| Formula | Space group | Functional | Remark | ΔH_mix relative to SrAlGe (P-6m2) and SrGaGe (P-6m2) [meV atom⁻¹] |
|---|---|---|---|---|
| Sr4Al3GaGe4 | P-6m2, #187 | SevenNet-l3i5 (machine-learned potential) | doubtful: the cell and its end members may not have kept one structure | -1.026 |
| Sr4AlGa3Ge4 | P-6m2, #187 | DFT (PBEsol) | doubtful: the cell and its end members may not have kept one structure | 0.955 |